First-principles data

| crystal | space group | system | method | computed band gap in the cell [eV] | measured |
|---|---|---|---|---|---|
| chalcopyrite cadmium silicon arsenide | I-42d | light: sun, lifetime: 1, gap: HSE06, bands: semilocal | HSE06, with r2SCAN's spin-orbit correction | 1.39 | band gap = 1.52 eV |